copper(I) dicyanamide (CuC2N3) [Cmcm], (010)-oriented surface, outermost layer N, subsurface 2 C, from the bulk band edges by r2SCAN+rVV10 -> ionization potential 5.99 eV
Na2VO(P2O7) [P21/c], (010) surface, ending in O over Na by r2SCAN+U -> surface energy 0.40 J/m2
SrGa2As2 [P2/m], neutral Ga vacancy, site 2n at 0.39 0.5 0.72, Ga-rich by r2SCAN meta-GGA -> unrelaxed formation energy 2.55 eV
magnesium germanium nitride (MgGeN2) [Cm], O substitutional on N, crystallographic site 2a located at 0.44, 0, 0.8 by r2SCAN with HSE06 band edges -> transition level above valence band (+1/0) 2.72 eV, transition level below conduction band (+1/0) 0.04 eV
Y3Mg2Ir2PdZn [Amm2], (010) surface, ending in Y over Ir by r2SCAN meta-GGA -> work function 3.11 eV
monoclinic hafnium dioxide, In substitutional on Hf complexed with a Sr substitutional on Hf by PBE0 (remark: the host may rearrange around In_Hf–Sr_Hf(-1)) -> metastable transition level above valence band (-1/-2) 2.08 eV
ZnSnP14 [Pnma] by r2SCAN meta-GGA -> energy above hull 0.0 meV/atom, cohesive energy 3.35 eV/atom, density 3.02 g/cm³, formation energy with spin-orbit coupling -0.088 eV/atom
ZnSiN2 [I-42d], (110) surface, ending in N over ZnSi, from the bulk band edges by HSE06 hybrid DFT -> ionization potential 7.11 eV
Hf3NbC2N2 [R-3m], (10-11)-oriented surface, outermost layer N, subsurface Hf by r2SCAN meta-GGA -> work function 4.44 eV
NiHfF6 [Fm-3m], (210)-oriented surface, outermost layer F (out of NiHfF4), subsurface a half-occupied layer of F, NiHfF3 (out of NiHfF4) and 2 F by r2SCAN+U -> moment within spheres of topmost atoms (Ni) 1.70 μB
CdSe0.625Te0.375 [P63mc], random alloy by HSE06 hybrid DFT -> computed band gap 1.45 eV
bismuth fluoride (BiF3) [Pnma], (001)-oriented surface, outermost layer F (out of 3 F), subsurface 2 F (out of 3 F) and Bi, from the bulk band edges by HSE06 hybrid DFT -> electron affinity 2.70 eV
MgIr3Ga2 [P4/mmm], (001)-oriented surface, outermost layer Ir, subsurface Ga by r2SCAN meta-GGA -> work function 4.82 eV
SrNiSi3 [I4mm], (100) surface, ending in SrNiSi3 over SrNiSi3 by r2SCAN meta-GGA -> surface energy 0.94 J/m2
Pd3P2S8 [P-3m1], Pd migration by the vacancy mechanism, charge: 2, path: the easiest by HSE06 on a learned potential's paths -> migration barrier 1.54 eV
monoclinic zinc diphosphide, H at an interstitial site by HSE06 hybrid DFT -> transition level above valence band (+1/-1) 0.90 eV, transition level below conduction band (+1/-1) 0.53 eV
Hg2Cd3SeS4 [I-4m2], S vacancy, site 4f at 0 0.5 0.65 by HSE06 hybrid DFT (remark: further charges may be stable) -> transition level above valence band (+2/0) 0.76 eV, transition level below conduction band (+2/0) 0.28 eV
BaInNbO5 [C2/c], (100)-oriented surface, outermost layer O, subsurface O and BaInNbO, from the bulk band edges by r2SCAN meta-GGA -> ionization potential 6.22 eV
strontium orthogermanate (Sr2GeO4) [Pna21], Ge interstitial, in the growth environment that most promotes this defect by r2SCAN with HSE06 band edges (remark: further charges may be stable) -> formation energy with Fermi level at valence band top (charge +4) -6.38 eV, formation energy with Fermi level at valence band top (charge +3) -4.17 eV, formation energy with Fermi level at valence band top (charge +2) -2.38 eV, formation energy with Fermi level at valence band top (charge +1) 1.25 eV, formation energy with Fermi level at valence band top (charge 0) 4.29 eV
Y2ScInS6 [R3], F on S's site, site 9b at 0.04 0.35 0.77 by HSE06 hybrid DFT -> transition level above valence band (+1/-1) 2.45 eV, transition level below conduction band (+1/-1) 0.20 eV
monoclinic zirconium oxide [P21/c], Ga substitutional on Zr complexed with a Ge substitutional on Zr by PBE0 (remark: the host may rearrange around Ga_Zr–Ge_Zr(+2); the host may rearrange around Ga_Zr(+1)) -> binding energy (positive if they attract) (Ga_Zr(+1) + Ge_Zr(+1) → Ga_Zr–Ge_Zr(+2)) 0.45 eV
Ti2VO6 [P42/mnm], (101)-oriented surface, outermost layer a half-occupied layer of V, subsurface O by r2SCAN+U -> filled surface states above valence top 0.54 eV, tensile surface stress averaged over directions -1.0 N/m
GaAlP2 [P-4m2], Mg on Ga's site by DD-RSH-CAM -> transition level above valence band (0/-1) 0.06 eV, transition level below conduction band (0/-1) 2.34 eV
La4ZnGa3 [I4/mmm], (001)-oriented surface, outermost layer a half-occupied layer of ZnGa, subsurface 2 La by r2SCAN meta-GGA -> tensile surface stress averaged over directions 0.5 N/m